Computed values

crystal  space group  method  remark  top optical phonon [cm-1]
AlScCu2O2Te2  P4mm, #99  HSE06 hybrid DFT  without LO-TO splitting  562
Ca6HfS8  Fm-3m, #225  r2SCAN meta-GGA  without LO-TO splitting  309